First-principles data

According to r2SCAN+rVV10, Y2OTe2 (space group Ibam) has a C11 of 80.3 GPa, a C12 of 66.8 GPa, a C13 of 46.1 GPa, a C22 of 132 GPa, a C23 of 36.5 GPa and a C33 of 148 GPa.

At the r2SCAN+rVV10 level, FeMo₂O₁₀ (space group P1̄, no. 2) shows a C24 of 2.2 GPa, a C25 of 0.6 GPa, a C26 of 5.6 GPa, a C34 of 9.0 GPa, a C35 of -2.7 GPa and a C36 of 4.1 GPa.

At the r2SCAN+U level, pyrochlore V₂Dy₂O₇ shows a C11 of 374 GPa, a C12 of 137 GPa and a C44 of 88.8 GPa.

At the r2SCAN+rVV10 level, C₄H₉Br₂NO₂Pb₂ (space group P1̄, no. 2) shows a C44 of 9.9 GPa, a C55 of 5.4 GPa, a C66 of 5.7 GPa, a C14 of -0.9 GPa, a C15 of -4.8 GPa and a C16 of 1.7 GPa.